Within WC, the lead zinc bismuth hydride PbZnBiH [P3m1] is found to have an electronic DOS in a window of about ±0.2 eV centered on the Fermi energy of 0.111 states/eV per atom.
Within mBEEF, the molybdenum palladium sulfide MoPdS$_4$ [P2$_1$/c] is found to have a theoretical VBM–CBM gap of 0.00 eV.
the gallium aluminum selenide GaAl$_2$Se$_3$ [C2/m] was studied in SevenNet-0+D3(BJ) (machine-learned potential) (remark: without LO-TO splitting), where its highest-frequency Γ mode without LO–TO splitting equals 392 cm-1.
VPt$_4$S$_6$Se$_4$ [P3m1] was studied in r²SCAN+rVV10, where its theoretical density equals 7.554 g/cm^3, its mean NN distance equals 2.434 Å, its lattice constant a equals 3.585 Å, its cell length c equals 26.46 Å and its average nearest-neighbor distance at the 6-coordinate V site equals 2.482 Å.
intermetallic HfCrRuAl [F$\bar{4}$3m] was studied in r2SCAN, where its lattice constant a equals 6.278 Å, its theoretical density equals 9.624 g/cm^3, its mean NN distance equals 2.718 Å, its shortest Ru nearest-neighbour distance equals 2.718 Å and its maximum first-shell bond length around ruthenium equals 2.718 Å.
SiSSe [P2$_1$/c] was studied in rMS-RPBEl, where its theoretical minimum direct energy gap equals 3.360 eV.
intermetallic CdSc$_4$Ir$_2$ [R$\bar{3}$m] was studied in rMS-RPBEl, where its atomic volume equals 20.1 Å³/atom.
Within PBEsol, intermetallic Ir$_2$NiCuAl$_2$ [P4mm] is found to have a lattice constant a of 2.966 Å, a cell length c of 17.21 Å, a theoretical density of 12.29 g/cm^3 and a mean NN distance of 2.516 Å.
CaGa$_2$SiO$_6$ [Cc] was studied in HSE06, where its theoretical minimum direct energy gap equals 5.278 eV.
Within HSE06, Ag$_5$F$_4$I [I4/m] (+1.5% biaxial strain in the (001) plane) is found to have an atomic volume of 18.3 Å³/atom.
C$_7$H$_{12}$Cl$_6$N$_6$O$_6$ [C2] (at 3 GPa) was studied in r²SCAN0, where its theoretical VBM–CBM gap equals 6.20 eV.
Within LDA, intermetallic Pt$_2$NiAl$_3$ [I$\bar{4}$2d] (remark: doubtful: it includes the strain energy of another functional's geometry) is found to have a relative energy vs. P$\bar{4}$m2 ordering of 6.991 meV atom⁻¹.